- orthorhombic Pd₂Ge₃ (space group No. 62), (001) face, 12.6 Å thick: PET-OMat-S (machine-learned potential) surface energy 0.86 J m-2
- orthorhombic FeCoNi (space group No. 62), (001) face, 14.9 Å thick: DFT (PBEsol) WF 4.27 eV